{"formula": "amorphous InGaZnO4 (cooled at 3 K/ps)", "case": "O atom (bonded to 2 In, 1 Ga and 1 Zn; 3.62 Å from the defect) at interstitial H (charge +1; as a hydroxyl; nearest metals Zn at 2.5 Å, In at 2.6 Å, Ga at 2.9 Å, Zn at 2.9 Å and Zn at 3.1 Å)", "xc": "r²SCAN", "remark": "not checked against measurements; a learned potential made the glass; includes a lasting rearrangement of the glass; without the cell's charged background, about 0.2 eV higher per unit of positive charge; with the core hole its sign may differ", "initial-state O 1s binding-energy shift (relative to its element's mean in the defect-free film) [eV]": 0.22, "initial-state O 1s binding-energy shift (relative to the same atom without the defect) [eV]": 0.22}